First-principles data

compound & space group & theory & superconducting transition temperature from isotropic Eliashberg theory [K] & experimental value \\
\hline
BaPtGe$_{3}$ & #107 & isotropic Eliashberg theory in PBEsol & 0.0 & - \\
Ac$_{2}$Cu$_{2}$Se & #166 & isotropic Eliashberg theory in PBEsol & 0.2 & - \\
ScHfSb & #129 & isotropic Eliashberg theory in PBEsol & 0.2 & - \\
LuScRu$_{2}$ & #225 & isotropic Eliashberg theory in PBEsol & 0.3 & - \\
Li$_{2}$InPb$_{2}$ & #139 & isotropic Eliashberg theory in PBEsol & 2.7 & - \\
MgInBiH & #129 & isotropic Eliashberg theory in PBEsol & 3.9 & - \\
HfZrCu & #107 & isotropic Eliashberg theory in r²SCAN & 0.0 & - \\
TaPt$_{2}$ & #71 & isotropic Eliashberg theory in PBEsol & 0.3 & - \\
ScZn$_{2}$Ge & #123 & isotropic Eliashberg theory in r²SCAN & 0.0 & - \\
Li$_{3}$MgPb$_{4}$ & #229 & isotropic Eliashberg theory in PBEsol & 2.7 & - \\
AcRuH$_{3}$ & #221 & isotropic Eliashberg theory in PBEsol & 2.6 & - \\
MoP & #194 & isotropic Eliashberg theory in PBEsol & 1.0 & - \\
TiTc$_{3}$ & #123 & isotropic Eliashberg theory in PBEsol & 7.7 & Ti0.25Tc0.75 (alloy, bcc, Im-3m): superconducting temperature = 5.1 K (polycrystal, as-cast, inductive) \\
KCu$_{2}$S$_{2}$ & #139 & isotropic Eliashberg theory in PBEsol & 0.0 & - \\
TiCuAuZn & #216 & isotropic Eliashberg theory in PBEsol & 0.4 & - \\
LaPtGa$_{3}$ & #107 & isotropic Eliashberg theory in PBEsol & 0.8 & - \\
Zr$_{2}$TcAg & #123 & isotropic Eliashberg theory in PBEsol & 2.7 & - \\
Rh3Sn & Pm-3m & isotropic Eliashberg theory in PBEsol & 1.8 & - \\
Tc$_{2}$BeSi$_{2}$ & #139 & isotropic Eliashberg theory in r²SCAN & 19.2 & - \\
LaCoSi$_{3}$ & #107 & isotropic Eliashberg theory in PBEsol & 0.2 & - \\
ZrSnTe & #129 & isotropic Eliashberg theory in PBEsol & 0.0 & - \\
Nb$_{4}$CoCu & #124 & isotropic Eliashberg theory in r²SCAN & 9.0 & - \\
Ti$_{2}$RhB$_{2}$ & #65 & isotropic Eliashberg theory in PBEsol & 0.7 & - \\
Hf$_{3}$Zr$_{3}$ReBi$_{2}$ & #189 & isotropic Eliashberg theory in PBEsol & 9.8 & - \\
AuTl$_{2}$ & #140 & isotropic Eliashberg theory in PBEsol & 2.1 & superconducting temperature = 4.2 K (C16) \\
BaAuSi & #198 & isotropic Eliashberg theory in PBEsol & 0.0 & - \\
ordered Ba$_{0.5}$Sr$_{0.5}$Ga & #38 & isotropic Eliashberg theory in PBEsol & 5.7 & - \\
BaRh2C & P4/mmm & isotropic Eliashberg theory in PBEsol & 0.5 & - \\
RuRhAs$_{2}$ & #11 & isotropic Eliashberg theory in r²SCAN & 0.8 & - \\
AuSb & Fm-3m & isotropic Eliashberg theory in PBEsol & 2.9 & - \\
ScPd2Be2Al & Cmmm & isotropic Eliashberg theory in PBEsol & 3.7 & - \\
B2 YZn & Pm-3m & isotropic Eliashberg theory in PBEsol & 3.6 & superconducting temperature = 0.33 K \\